First-principles data

rhombohedral sodium potassium selenide NaKSe (No. 166) / mTASK (remark: doubtful) / hole effective mass (harmonic mean over directions): 3.474 m_e
trigonal calcium magnesium selenide Ca2MgSe3 (No. 164) / DFT (PBEsol) / hole effective mass (harmonic mean over directions): 0.388 m_e / shear modulus (VRH average): 35.02 GPa / VRH Young's modulus: 86.95 GPa / second-order elastic constant C11: 99.41 GPa / second-order elastic constant C12: 32.55 GPa
orthorhombic indium gallium aluminum nitride InGa3Al2N6 (No. 25) / r2SCAN meta-GGA / hole effective mass (harmonic mean over directions): 0.658 m_e
rhombohedral calcium zinc bromide CaZnBr2 (No. 166) / MS-PBEl (remark: doubtful: it relaxed to a cell whose proportions differ from the given one's by over 8%) / hole effective mass (harmonic mean over directions): 1.433 m_e
tetragonal Tl2ZnGeS4 (No. 121) / r2SCAN+SOC / hole effective mass (harmonic mean over directions): 0.766 m_e
MgHfF6 (Fm-3m) / DFT (PBEsol) (remark: doubtful) / hole effective mass (harmonic mean over directions): 3.347 m_e
orthorhombic barium molybdate(VI) (No. 63) / DFT (PBEsol) (remark: doubtful) / hole effective mass (harmonic mean over directions): 5.745 m_e
tetragonal Fr2AsCl5 (No. 107) / r2SCAN+SOC / hole effective mass (harmonic mean over directions): 2.892 m_e
HfZrTiS6 (P312) / optB88-vdW / hole effective mass (harmonic mean over directions): 0.630 m_e
rock-salt CsF (Fm-3m) / rSCAN / hole effective mass (harmonic mean over directions): 1.951 m_e
rhombohedral MgCdZnMoO6 (No. 146) / r2SCAN+D3(BJ)-ATM / hole effective mass (harmonic mean over directions): 2.050 m_e
tetragonal Cd5S2Te3 (No. 119) / DFT (PBEsol) / hole effective mass (harmonic mean over directions): 0.159 m_e / shear modulus (VRH average): 14.88 GPa / VRH Young's modulus: 40.46 GPa / second-order elastic constant C11: 74.81 GPa / second-order elastic constant C12: 30.54 GPa